DFT results

Crystal; Space group; System; Method; Remark; Result; lab value
Cd2ZnS3; #44; -; r²SCAN+rVV10; -; reciprocal of the direction-averaged inverse hole effective mass 0.370 m_e; -
WMo3S6Se2; #8; -; GFN1-xTB (tight binding); doubtful: it relaxed to a cell whose proportions differ from the given one's by over 8%; "reciprocal of the direction-averaged inverse hole effective mass 0.929 m_e; Hill-averaged shear modulus G_H 27.40 GPa; Young's modulus E in the Hill approximation 70.22 GPa; Poisson's ratio (Voigt–Reuss–Hill average) 0.282"; -
Bi3AlO6; #44; -; PBEsol; -; reciprocal of the direction-averaged inverse hole effective mass 0.861 m_e; -
gallium phosphide; -; -; PBEsol; -; reciprocal of the direction-averaged inverse hole effective mass 0.207 m_e; hole mass 0.5 m_e (zincblende, 300 K)
HfSnO4; #115; -; PBE; -; reciprocal of the direction-averaged inverse hole effective mass 1.843 m_e; -
Ge3Si3N8; #5; -; PBE+D3(BJ); doubtful; reciprocal of the direction-averaged inverse hole effective mass 1.394 m_e; -
AlInGa4P4As2; #8; -1% (100) biaxial strain; PBEsol; -; "reciprocal of the direction-averaged inverse hole effective mass 0.201 m_e; total energy per atom referenced to zero strain 2.390 meV atom⁻¹; mean in-plane normal stress in the tension-positive convention -1.785 GPa"; -
Pb3HfTi2O9; #65; at 6 GPa; r²SCAN; -; reciprocal of the direction-averaged inverse hole effective mass 0.472 m_e; -
silver tantalate; #167; +1.5% [0001] uniaxial strain, lateral dimensions fixed; PBEsol; -; "reciprocal of the direction-averaged inverse hole effective mass 1.580 m_e; total energy per atom referenced to zero strain 2.014 meV atom⁻¹; σ_uniaxial (tensile > 0) 4.042 GPa"; -
Zn6S3SeTe2; #156; -; PBEsol; -; reciprocal of the direction-averaged inverse hole effective mass 0.283 m_e; -
Mg3Zn2O5; #166; -; r²SCAN+D3(BJ); -; reciprocal of the direction-averaged inverse hole effective mass 1.129 m_e; -
Al3P2As; #156; -; LDA; -; reciprocal of the direction-averaged inverse hole effective mass 0.303 m_e; -
PbSnP2; #160; -; PBE+D3(BJ); -; reciprocal of the direction-averaged inverse hole effective mass 0.405 m_e; -
GeSi4C5; #82; -; GFN1-xTB (tight binding); -; "reciprocal of the direction-averaged inverse hole effective mass 0.701 m_e; Hill-averaged shear modulus G_H 132.0 GPa; Young's modulus E in the Hill approximation 323.5 GPa; elastic stiffness constant C11 346.6 GPa; elastic stiffness constant C12 107.0 GPa"; -
Si3CO8; #5; -; r²SCAN; -; reciprocal of the direction-averaged inverse hole effective mass 2.224 m_e; -
Pb2ZrGeN4; #8; -; LDA; -; reciprocal of the direction-averaged inverse hole effective mass 0.711 m_e; -
SiGeN2O; #9; -; r²SCAN; doubtful; reciprocal of the direction-averaged inverse hole effective mass 5.138 m_e; -
Li2TaNbO6; R3; -0.8% biaxial strain in the (0001) plane; LDA; -; "reciprocal of the direction-averaged inverse hole effective mass 2.342 m_e; total energy per atom referenced to zero strain 1.219 meV atom⁻¹; mean in-plane normal stress in the tension-positive convention -1.956 GPa"; -
W4Se7Te; #156; -3% (0001) biaxial strain; PBE; doubtful; reciprocal of the direction-averaged inverse hole effective mass 0.831 m_e; -
NaAgLi2H8N4; #5; ε_[001] = +3.6%, uniaxial; PBE+D3(BJ); -; reciprocal of the direction-averaged inverse hole effective mass 1.727 m_e; -
RbCdI3; P63mc; -; r²SCAN; doubtful; reciprocal of the direction-averaged inverse hole effective mass 0.758 m_e; -
Y3AlO6; R3; -1.2% uniaxial strain along [11-20]; PBEsol; doubtful; reciprocal of the direction-averaged inverse hole effective mass 2.141 m_e; -
NaMgBO3; #15; ε_[100] = -0.5%, uniaxial; PBEsol; doubtful; reciprocal of the direction-averaged inverse hole effective mass 1.671 m_e; -
SnGeSi2O8; Pmmm; -; AM05; -; reciprocal of the direction-averaged inverse hole effective mass 1.356 m_e; -